DFT results

| Formula | System | Functional | Remark | Result |
|---|---|---|---|---|
| AlI$_{3}$ adsorbate on the Al/Co-terminated CoAl(110) facet | - | rev-vdW-DF2 | an adsorbate has partly split | shortest bond from adsorbate Al to surface Co 2.35 Å; shortest bond from adsorbate Al to surface Al 2.82 Å; shortest bond from adsorbate I to surface Co 2.54 Å; shortest bond from adsorbate I to surface Al 3.06 Å; longest Al-I bond length within the adsorbate 3.16 Å |
| AlH(N,N'-dimethylacetamidinato) on the (0001) surface of cobalt | Me-amd: N,N'-dimethylacetamidinate | rev-vdW-DF2 | - | shortest bond from adsorbate Al to surface Co 2.32 Å; shortest bond from adsorbate H to surface Co 1.57 Å; longest Al-N bond length within the adsorbate 1.93 Å; longest C-N bond length within the adsorbate 1.45 Å; Al-C bond length within the adsorbate 2.34 Å; C-C bond length within the adsorbate 1.49 Å |